r2SCAN+rVV10 predicts that Ba2Hf3Se8 (space group C2/m) has a conduction-band effective mass along b of 0.35 m_0, an electron m* at 14° relative to the a axis of 2.2 m_0 and an electron effective mass at 14° from c* of 2.8 m_0.

r2SCAN+U+rVV10 predicts that Br4CoCsLi (space group P21/m) has a conduction-band effective mass along the [101] axis of 15 m_0 and a conduction-band effective mass along b of 27 m_0.

r2SCAN+rVV10 gives Ba2HfMnSe5 (space group Cmc21) an electron effective mass along a of 0.22 m_0, a me* along c of 0.96 m_0 and a conduction-band effective mass along b of 3.3 m_0.

r2SCAN+U predicts that MnO6SnTi (space group P42nm) has an in-plane (ab) electron effective mass of 0.89 m_0 and a me* along c of 3.0 m_0.

r2SCAN predicts that Au2Ga2SeS3 (space group C2) has an electron effective mass at 14° from c* of 0.15 m_0, a conduction-band effective mass along b of 0.27 m_0 and an electron m* at 14° relative to the a axis of 0.45 m_0.

r2SCAN predicts that CdF5Pu (space group C2/c) has a me* along c of 7.7 m_0.

Experiment gives In2O3 (cubic, Ia-3) an electron mass of 0.3 m_e. r2SCAN gives indium oxide (space group P63/mmc) an in-plane (ab) electron effective mass of 0.19 m_0 and a me* along c of 0.18 m_0.

r2SCAN+rVV10 gives RbS3V (space group Cmc21) an electron effective mass along a of 1.1 m_0 and a me* along c of 4.3 m_0.

r2SCAN+rVV10 gives CdBe4Te5 (space group I-4m2) an in-plane (ab) electron effective mass of 0.30 m_0 and a me* along c of 7.3 m_0.

r2SCAN predicts that La2MnS6Sc (space group P21/c) has an electron effective mass at 5° from c* of 0.50 m_0, a conduction-band effective mass along b of 1.3 m_0 and an electron m* at 5° relative to the a axis of 1.4 m_0.

r2SCAN+rVV10 gives 2H-vanadium diselenide (space group P63/mmc) an in-plane (ab) electron effective mass of 0.86 m_0 and a me* along c of 48 m_0.

r2SCAN+U gives CuMn2(PO4)2 (space group P-1) an effective electron mass along a direction 16° from [010] of 4.5 m_0 and a mn* at 16° to the bc-plane normal of 6.9 m_0.

r2SCAN+U predicts that F9Ni2PbTl3 (space group P-3m1) has an in-plane (ab) electron effective mass of 0.88 m_0 and a me* along c of 0.71 m_0.

r2SCAN predicts that Ag3Ca2F7 (space group Cmc21) has a me* along c of 0.60 m_0, a conduction-band effective mass along b of 0.68 m_0 and an electron effective mass along a of 0.93 m_0.

r2SCAN gives MgS4Ta2 (space group Imm2) a conduction-band effective mass along b of 0.36 m_0, a me* along c of 0.57 m_0 and an electron effective mass along a of 0.62 m_0.

r2SCAN+U predicts that BaCuFeGdO5 (space group P4mm) has an in-plane (ab) electron effective mass of 0.66 m_0.